triclinic NbSn$_2$S$_5$Se (No. 1), $\mathrm{Ga_{Sn}}$ (next to 6 S), substitution level 1/8
functional: DFT (r2SCAN)
density of states within about 0.4 eV of the Fermi level: 0.231 states/eV per atom

monoclinic Mn$_3$Rh$_2$Se$_8$ (No. 12), $\mathrm{Fe_{Mn}}$ (site 1 of 2), substitution level 1/6
functional: DFT-PBEsol
remark: not the ground state
density of states within about 0.4 eV of the Fermi level: 0.606 states/eV per atom
spin polarisation near the Fermi level: -5.67 %
net spin moment of the cell: 17.75 μB
largest spin moment on one atom: 3.966 μB

monoclinic Al$_3$InAsSb$_3$ (No. 8)
functional: DFT (r2SCAN)
mean electron effective mass: 0.16 electron masses

RuIn3 (P42/mnm), (100) surface, 7.0 Å film
functional: DFT-PBEsol
surface energy: 1.50 J/m²